First-principles data

According to r2SCAN+U, Sn$_{7}$Fe$_{8}$La$_{8}$Ca$_{8}$AsO$_{48}$ (#1) has a theoretical density of 5.97 g/cc and an energy relative to the most stable decomposition products of 43 meV atom⁻¹.